Calculated properties

Crystal; Space group; Theory; Result
HfTiN; P3m1; DFT-r2SCAN; "absorption of a small sphere in water (400 to 700 nm) 16 μm²/μm³; absorption of a small sphere in water (700 to 1350 nm) 6.0 μm²/μm³"
Ti3NbFe4; P4/mmm; DFT-r2SCAN; net magnetic moment 0.32 μB/atom
AgAuNb2Se4; P-3m1; DFT-r2SCAN; states at the Fermi level 0.13 per eV per atom
Ta2MnRu; Fm-3m; DFT-r2SCAN; "states at the Fermi level per eV per atom of its element (Ta 5d) 0.71; states at the Fermi level per eV per atom of its element (Mn 3d) 0.40; states at the Fermi level per eV per atom of its element (Ru 4d) 0.85"
ordered Rb0.5Na0.5HgBr3; R-3; r²SCAN+rVV10; "electron density of states mass 0.55 m_e; effective density of conduction states at 300 K 1e+19 per cm³; distance to the next conduction band 0.61 eV; hole mass 3.8 m_e; hole density of states mass 9.5 m_e; effective density of valence states at 300 K 7.3e+20 per cm³"
CaCuZnAl; R3m; DFT-r2SCAN; "field gradient Vzz (Ca) -2.24 ×10²¹ V/m²; field gradient's asymmetry (Ca) 0.00; quadrupole coupling size (Ca) 2.21 MHz; highest NQR line (Ca) 0.474 MHz; field gradient Vzz (Cu) 3.98 ×10²¹ V/m²; field gradient's asymmetry (Cu) 0.00"
Ag2FeF5; Immm; r²SCAN+U; "elastic constant (C44) 8.3 GPa; elastic constant (C55) 16.3 GPa; elastic constant (C66) 19.5 GPa"
langbeinite-type Rb2Cd2(SO4)3; -; DFT-r2SCAN; "shear modulus 22.2 GPa; Young's modulus 55.6 GPa; Poisson ratio 0.25; density 4.04 g/cm³; hydrostatic bulk modulus 37.3 GPa; universal anisotropy index 0.06"
Sr2AgPuO6; C2/m; DFT-r2SCAN; mean electron effective mass 6.80 m_e
Ba3In8Al3; C2/m; DFT-r2SCAN; "absorption of a small sphere in water (400 to 700 nm) 13 μm²/μm³; absorption of a small sphere in water (700 to 1350 nm) 4.4 μm²/μm³"
CrPaZrO6; P-31c; r²SCAN+U; "field gradient Vzz (Cr) 0.82 ×10²¹ V/m²; field gradient's asymmetry (Cr) 0.00; quadrupole coupling size (Cr) 2.99 MHz; highest NQR line (Cr) 1.49 MHz; field gradient Vzz (Zr) 8.63 ×10²¹ V/m²; field gradient's asymmetry (Zr) 0.00"
C4H8Cl2N8Zn; P-1; r²SCAN+rVV10 shifted to the HSE06 gap; "refractive index at 589 nm (at 34° from c) 1.56; refractive index at 589 nm (at 25° from b) 1.75; refractive index at 589 nm (at 41° from a) 1.88"
Y2Pd5Pt; Pbam; DFT-r2SCAN; "colour CIELAB (L*) 77; colour CIELAB (a*) -2; colour CIELAB (b*) -8; colour CIELAB (C*) 8"
C14H17BrN2; P2_1; r²SCAN+rVV10; formation energy -0.10 eV/atom
Rb4Ce3UTe8; R-3m; r²SCAN+rVV10; "sizes of spin moments (with spin-orbit coupling, Ce) 1.06 μB; sizes of spin moments (with spin-orbit coupling, U) 2.59 μB; net spin moment (with spin-orbit coupling) 5.85 μB per formula unit"
ordered Cd0.8Zn0.2Te; R3m; r²SCAN+rVV10; "electron density of states mass 0.10 m_e; effective density of conduction states at 300 K 8.3e+17 per cm³; distance to the next conduction band 0.61 eV; hole mass 0.64 m_e; hole density of states mass 1.3 m_e; effective density of valence states at 300 K 3.7e+19 per cm³"